According to PET-OMAD-S (machine-learned potential), Ti2 W3 (space group C2/m) has a cell volume per atom of 15.6 Å³/atom.